DFT results

We ran WC on MgFe2O4 in I4_1/amd (under uniaxial strain of -1.6% in the [100] direction) and found that its computed band gap Eg is 0.0 eV. We ran PBEsol on Ta3NbO10 in Pmm2 (-1% (100) biaxial strain) and found that its electron effective mass is 0.56 m_0. We ran PBE on C15 LaNi2 in Fd-3m (+1% biaxial strain in the (111) plane) and found that its a-axis lattice constant is 7.400 angstrom, its crystallographic density Dx is 8.405 g/cm^3, its average nearest-neighbor distance is 2.742 angstrom, its d_min(La–first shell) is 3.029 angstrom, its maximum distance from La to its first-shell neighbors is 3.209 angstrom and its lattice strain perpendicular to the (111) planes is -1.024 %. Measurements on unstrained LaNi2 (C15, Fd-3m) find a = 7.34 Å. When NaCuCl2 in P4/mmm is calculated with PBE, the bulk modulus K is 37 GPa. When SnSi3Ge4 in Amm2 is calculated with HSE06, the computed lowest direct band-gap energy E_dir is 0.689 eV. When Pb2BeSn2Te5 in P4mm is calculated with PET-MAD-S 1.6 (machine-learned potential), the wavenumber of the lowest-lying optical phonon at the Brillouin zone centre (negative if imaginary) is -274.1 cm-1. We ran MACE-MPA-0 (machine-learned potential) on Sc2TaNbO8 in Pnc2 and found that its isotropic shear modulus μ (Hill approximation) is 94.80 GPa, its polycrystalline Young's modulus (Hill) is 243.0 GPa, its Poisson's ratio νH in the Hill approximation is 0.282, its vL (polycrystal) is 7.384 km s⁻¹, its transverse sound velocity vt of the polycrystalline aggregate is 4.070 km s⁻¹ and its elastic Debye temperature θD is 591.6 K. When an isolated sheet of PbO (both in-plane lattice constants changed by -0.5%) is calculated with AM05, the wavenumber of the lowest-lying optical phonon at the Brillouin zone centre (negative if imaginary) is 78.20 cm-1.